Simulation summary

Pt$_{4}$Y$_{3}$ in R$\bar{3}$, no. 148 by DFT (r2SCAN) → elastic constant C$_{15}$ -3.8 GPa
K2Cu2ThTe4 in C2/m by r2SCAN+rVV10 → n-type DOS effective mass 0.78 m₀, CB effective density of states at 300 K 1.7e+19 cm^-3, energy separation to the next conduction band 1.03 eV, effective hole mass 0.68 m₀, hole density-of-states effective mass 1.6 m₀, N$_{V}$ (300 K) 5.2e+19 cm^-3
CaNi$_{2}$PSi in I4mm, no. 107 by DFT (r2SCAN) → Ni 3d orbital occupancy per atom 8.9, centroid of the occupied Ni 3d PDOS (E$_{F}$ = 0) -2.30 eV, Si 3p orbital occupancy per atom 3.2, centroid of the occupied Si 3p PDOS (E$_{F}$ = 0) -3.71 eV, P 3p orbital occupancy per atom 4.1, centroid of the occupied P 3p PDOS (E$_{F}$ = 0) -4.46 eV
CaIrZn$_{4}$ in Pmma, no. 51 by DFT (r2SCAN) → reflectivity at 450 nm 48 %, reflectivity at 550 nm 64 %, reflectivity at 633 nm 65 %, reflectivity at 650 nm 66 %